AlTa2C MAX phase was studied in RPBE (remark: not checked against measurements), where its λ equals 0.317, its λ_tr along the a axis equals 0.327, its λ_tr,c equals 0.312 and its logarithmic mean phonon energy, ω_log equals 20.9 meV.